Computed values

RhCl(CO)2(a) → RhCl(CO)(a) + CO(a) on silicon-precovered rhodium (211) at 3.7 Si nm⁻², 1.07 nm² cell by harmonic transition-state theory on rev-vdW-DF2 (remark: this method missed its lab check on clean surfaces' barriers; a bond is so stretched that an adsorbate may be little more than its pieces; a ligand is bound by another atom than usual; an adsorbed state may be short-lived; it may split as it lands; may be too fast, as any rise to the separated fragments isn't counted) → log10 of the rate constant of the forward reaction in s⁻¹ at 200 °C 12.2, log10 of the rate constant of the forward reaction in s⁻¹ at 300 °C 12.2, log10 of the rate constant of the forward reaction in s⁻¹ at 400 °C 12.3